Q: What does optB86b-vdW give for Pt6CaB2 (P6/mmm, hexagonal)?
A: The volume is 16.4 Å³/atom.